Computed values

Q: What does rev-vdW-DF2 give for atomic O adsorbed on Mo(321) precovered with 1.2 ethylbenzene per nm² (1.67 nm² cell, PhEt: ethylbenzene)?
A: The d_min(O–Mo), adsorbate O to surface Mo is 1.94 Å.